DFT results

[GFN1-xTB (tight binding)] hexagonal close-packed Ti, (0001) biaxial strain, ε = -0.8%: E_strain = 1.920 meV per atom, mean in-plane normal stress in the tension-positive convention = -2.233 GPa
[PBEsol] Mg₂Si (Fm-3m), (001) biaxial strain, ε = -0.75%: E_strain = 1.000 meV per atom, mean in-plane normal stress in the tension-positive convention = -1.036 GPa
[PBE] rocksaline MoMgN₂, (0001) biaxial strain, ε = +1%: E_strain = 3.923 meV per atom, mean in-plane normal stress in the tension-positive convention = 6.159 GPa
[PET-MAD-S 1.6 (machine-learned potential)] β-Li₃Sb, uniaxial [111] strain of +1%: E_strain = 0.527 meV per atom, longitudinal stress in uniaxial tension (+) or compression (−) = 0.926 GPa
[MEAM (force field)] rock-salt NbC (Fm-3m), uniaxial [001] strain of +1.5%, laterally clamped: E_strain = 4.334 meV per atom, longitudinal stress in uniaxial tension (+) or compression (−) = 7.604 GPa
[MEAM (force field)] TiN, (110) biaxial strain, ε = +1%: E_strain = 3.536 meV per atom, mean in-plane normal stress in the tension-positive convention = 5.817 GPa
[PET-MAD-S 1.6 (machine-learned potential)] rock-salt CaSe (Fm-3m), -1% biaxial strain in the (001) plane: E_strain = 2.121 meV per atom, mean in-plane normal stress in the tension-positive convention = -1.330 GPa
[optB88-vdW] HfSiC₂ (R3m), uniaxial [0001] strain of +1%: E_strain = 1.318 meV per atom, longitudinal stress in uniaxial tension (+) or compression (−) = 3.227 GPa
[PET-MAD-S 1.6 (machine-learned potential)] Al, uniaxial [110] strain of -1%: E_strain = 0.376 meV per atom, longitudinal stress in uniaxial tension (+) or compression (−) = -0.838 GPa
[GFN1-xTB (tight binding)] GaInN₂ (R3m), uniaxial [0001] strain of +1.2%: E_strain = 0.769 meV per atom, longitudinal stress in uniaxial tension (+) or compression (−) = 1.418 GPa
[non-SCC DFTB (tight binding)] rutile-type SiO₂, uniaxial [110] strain of -3.6%: E_strain = 21.65 meV per atom, longitudinal stress in uniaxial tension (+) or compression (−) = -26.94 GPa
[LAK] AlBNAs (R3m), +2.4% biaxial strain parallel to (10-10), zero out-of-plane strain: E_strain = 16.50 meV per atom, mean in-plane normal stress in the tension-positive convention = 8.668 GPa
[Tersoff (force field)] SiGe (P-6m2), +3.6% biaxial strain in the (0001) plane, other dimensions held: E_strain = 34.61 meV per atom, mean in-plane normal stress in the tension-positive convention = 6.690 GPa
[PET-MAD-S 1.6+D3(BJ) (machine-learned potential)] Ca3PCl3 (Pm-3m), -1.5% biaxial strain in the (001) plane: E_strain = 4.304 meV per atom, mean in-plane normal stress in the tension-positive convention = -1.873 GPa
[LDA] Nb (Im-3m), +1.5% biaxial strain in the (001) plane, other dimensions held (remark: doubtful): E_strain = 10.18 meV per atom
[GFN1-xTB (tight binding)] InP, uniaxial [001] strain of +1.5%, laterally clamped: E_strain = 1.677 meV per atom, longitudinal stress in uniaxial tension (+) or compression (−) = 1.328 GPa
[PBEsol+D3(BJ)] fluorite CaF₂, uniaxial [001] strain of +1.5%, laterally clamped: E_strain = 1.479 meV per atom, longitudinal stress in uniaxial tension (+) or compression (−) = 2.510 GPa
[WC] antifluorite K₂Te, uniaxial [001] strain of +2%, laterally clamped: E_strain = 1.471 meV per atom, longitudinal stress in uniaxial tension (+) or compression (−) = 0.488 GPa
[GFN1-xTB (tight binding)] cubic BAs, uniaxial [110] strain of -1.5%: E_strain = 2.987 meV per atom, longitudinal stress in uniaxial tension (+) or compression (−) = -4.954 GPa
[PBE] GeSiC₂ (P-4m2), (100) biaxial strain, ε = -1%: E_strain = 3.569 meV per atom, mean in-plane normal stress in the tension-positive convention = -4.990 GPa
[MEAM (force field)] 3C-SiC (F-43m), +3% biaxial strain parallel to (110), zero out-of-plane strain: E_strain = 30.12 meV per atom, mean in-plane normal stress in the tension-positive convention = 14.63 GPa
[rigid-ion Morse (force field)] rutile GeO₂, (001) biaxial strain, ε = -1.5%: E_strain = 6.981 meV per atom, mean in-plane normal stress in the tension-positive convention = -8.172 GPa
[PBEsol] tetragonal TiPbO₃, -2.4% biaxial strain parallel to (001), zero out-of-plane strain: E_strain = 17.30 meV per atom, mean in-plane normal stress in the tension-positive convention = -9.558 GPa
[PBEsol] Ge₂Si (I4₁/amd), +3% biaxial strain parallel to (001), zero out-of-plane strain: E_strain = 20.67 meV per atom, mean in-plane normal stress in the tension-positive convention = 4.725 GPa